r2SCAN meta-GGA predicts that orthorhombic Al10Rh2Y (space group Cmcm) has a ρλ along the worst axis of 40.6 ×10⁻¹⁶ Ω m². r2SCAN meta-GGA predicts that tetragonal AlHfNY2 (space group P4/mmm) has a ρλ along the worst axis of 15.8 ×10⁻¹⁶ Ω m². r2SCAN meta-GGA gives YPd6Ga4 (space group P-6m2) a ρλ along the worst axis of 15.6 ×10⁻¹⁶ Ω m². r2SCAN meta-GGA predicts that orthorhombic Au5GePd6 (space group Immm) has a ρλ along the worst axis of 18.2 ×10⁻¹⁶ Ω m². r2SCAN meta-GGA predicts that U2Co3BeSi4 (space group P-4m2) has a ρλ along the worst axis of 82.6 ×10⁻¹⁶ Ω m². r2SCAN meta-GGA gives rhombohedral AgGaSc4Zn2 (space group R-3m) a ρλ along the worst axis of 15.6 ×10⁻¹⁶ Ω m². r2SCAN meta-GGA predicts that hexagonal Mg14NiZn (space group P-6m2) has a ρλ along the worst axis of 15.1 ×10⁻¹⁶ Ω m². r2SCAN meta-GGA predicts that monoclinic Ge2Mg2Ni (space group C2/m) has a ρλ along the worst axis of 25.2 ×10⁻¹⁶ Ω m². r2SCAN meta-GGA predicts that SrAu2Zn6 (space group P4/mmm) has a ρλ along the worst axis of 20.8 ×10⁻¹⁶ Ω m². r2SCAN meta-GGA predicts that La3CoIn3Ge2 (space group P-62m) has a ρλ along the worst axis of 53.8 ×10⁻¹⁶ Ω m². r2SCAN meta-GGA predicts that monoclinic AsPPt (space group P2_1/c) has a ρλ along the worst axis of 233 ×10⁻¹⁶ Ω m². r2SCAN meta-GGA predicts that ScMg2 (space group P6/mmm) has a ρλ along the worst axis of 13.8 ×10⁻¹⁶ Ω m² and a degree of spin polarization of the current of -8 %. r2SCAN meta-GGA predicts that hexagonal Ag6Al3La2 (space group P-62m) has a ρλ along the worst axis of 26.5 ×10⁻¹⁶ Ω m². r2SCAN meta-GGA predicts that monoclinic RuS8Ti4 (space group C2/m) has a ρλ along the worst axis of 63.9 ×10⁻¹⁶ Ω m². r2SCAN meta-GGA predicts that orthorhombic B7RuTa3 (space group Cmcm) has a ρλ along the worst axis of 20.6 ×10⁻¹⁶ Ω m². r²SCAN+U predicts that monoclinic AmCo4O8 (space group C2/m) has a ρλ along the worst axis of 145 ×10⁻¹⁶ Ω m² and a degree of spin polarization of the current of 98 %. r2SCAN meta-GGA gives orthorhombic CoNZr3 (space group Cmcm) a ρλ along the worst axis of 32.6 ×10⁻¹⁶ Ω m² and a degree of spin polarization of the current of 22 %. r2SCAN meta-GGA gives orthorhombic IrNi2Zn (space group Cmmm) a ρλ along the worst axis of 11.8 ×10⁻¹⁶ Ω m². r2SCAN meta-GGA predicts that TmCuAl (space group P-62m) has a ρλ along the worst axis of 16.1 ×10⁻¹⁶ Ω m². r2SCAN meta-GGA predicts that tetragonal B2MgNb2Ru5 (space group P4/mbm) has a ρλ along the worst axis of 24.4 ×10⁻¹⁶ Ω m². r²SCAN+rVV10 predicts that Ba2Bi (space group I4/mmm) has a ρλ along the worst axis of 554 ×10⁻¹⁶ Ω m². r2SCAN meta-GGA gives monoclinic Ga4Nb3Zr2 (space group P2_1/c) a ρλ along the worst axis of 35.0 ×10⁻¹⁶ Ω m². r2SCAN meta-GGA gives SrRh4Si4 (space group P42/nmc) a ρλ along the worst axis of 22.0 ×10⁻¹⁶ Ω m². r2SCAN meta-GGA gives tetragonal MgSc4Zn5 (space group P4/mmm) a ρλ along the worst axis of 20.6 ×10⁻¹⁶ Ω m². r2SCAN meta-GGA gives orthorhombic V2Zn (space group Fmmm) a ρλ along the worst axis of 18.5 ×10⁻¹⁶ Ω m². r2SCAN meta-GGA predicts that LaMg3Co (space group P21/m) has a ρλ along the worst axis of 46.1 ×10⁻¹⁶ Ω m². r2SCAN meta-GGA gives ScVSi (space group Pnma) a ρλ along the worst axis of 959 ×10⁻¹⁶ Ω m². r²SCAN+rVV10 gives tetragonal Ba4GaZn (space group P4/mmm) a ρλ along the worst axis of 107 ×10⁻¹⁶ Ω m² and a degree of spin polarization of the current of -8 %. r2SCAN meta-GGA predicts that orthorhombic Ag4Ca3Sr3 (space group Amm2) has a ρλ along the worst axis of 23.6 ×10⁻¹⁶ Ω m². r2SCAN meta-GGA gives orthorhombic Ta3TiW4 (space group Immm) a ρλ along the worst axis of 11.3 ×10⁻¹⁶ Ω m². r2SCAN meta-GGA gives La3Ni (space group Pnma) a ρλ along the worst axis of 27.1 ×10⁻¹⁶ Ω m² and a degree of spin polarization of the current of 3 %. r2SCAN meta-GGA gives La4CuN (space group Pmmn) a ρλ along the worst axis of 31.3 ×10⁻¹⁶ Ω m².